ordered PdPbSe0.5S0.5 (No. 7), periodic 2/2 multilayer; MACE-MPA-0 (machine-learned potential) (remark: doubtful: it relaxed to a cell whose proportions differ from the given one's by over 8%); elastic Debye temperature 154.1 K
ordered SrGe0.25Si0.75 (No. 25); PET-MAD-S 1.6 (machine-learned potential); elastic Debye temperature 321.9 K
Al2AsP (P-6m2), 3 + 3 superlattice; r2SCAN meta-GGA; elastic Debye temperature 436.3 K
ordered Mo3Mg0.5Cd0.5 (No. 200), periodic 1/1 multilayer; PET-OMat-S (machine-learned potential); elastic Debye temperature 234.0 K
LaLuO3 (P2/m), 1 + 1 superlattice; GGA-PBEsol; elastic Debye temperature 320.3 K
Cs2CAs2 (No. 12); PET-OMAD-S (machine-learned potential); elastic Debye temperature 119.0 K
InAgAuCu (No. 25), periodic 1/1 multilayer; PET-OMAD-S (machine-learned potential); elastic Debye temperature 221.3 K
PtPdMo (No. 67), periodic 2/2 multilayer; GGA-PBEsol; elastic Debye temperature 382.2 K